First-principles data

compound, symmetry, theory, result
Mg2ZrPd2, No. 65, r²SCAN, "hyperbolic spectral bandwidth Δ(ħω) 0.00 eV; mean ε2 over 800–2500 nm (interband only, no Drude term) 30"
Sm2Fe12P7, No. 174, r²SCAN, electronic density of states at the Fermi level N(EF) 0.52 per eV per atom
C4H5N3, No. 36, r²SCAN+rVV10, ΔE_hull 293 meV/atom; atomisation energy per atom 4.67 eV atom⁻¹; ρ 1.42 g/cc
LiRaAgAs2, I-4m2, r²SCAN, nearest-neighbour spacing d(As–As) 2.58 Å; Ag–As nearest-neighbor distance 2.73 Å; Li–As nearest-neighbor distance 2.73 Å; Ra–As nearest-neighbor distance 3.55 Å
HfSnF6, No. 13, r²SCAN+rVV10, ΔE_hull 0.0 meV/atom; atomisation energy per atom 5.43 eV atom⁻¹; ρ 6.41 g/cc; DFT+SOC formation energy -3.485 eV atom⁻¹
Cs2Sc2TeSe3, No. 156, r²SCAN+rVV10, average Cs Bader charge 0.75 e; average Sc Bader charge 1.80 e; average Te Bader charge -1.19 e; average Se Bader charge -1.30 e
La8Bi3Sb3, No. 5, r²SCAN+rVV10, La 5d projected DOS at the Fermi level (states/eV per La atom) 1.49; La 4f projected DOS at the Fermi level (states/eV per La atom) 0.11; Bi 6s projected DOS at the Fermi level (states/eV per Bi atom) 0.008; Bi 6p projected DOS at the Fermi level (states/eV per Bi atom) 0.13; Sb 5s projected DOS at the Fermi level (states/eV per Sb atom) 0.009; Sb 5p projected DOS at the Fermi level (states/eV per Sb atom) 0.12
Sc2NH2, P-3m1, r²SCAN, ρλ along the worst axis 16.9 ×10⁻¹⁶ Ω m²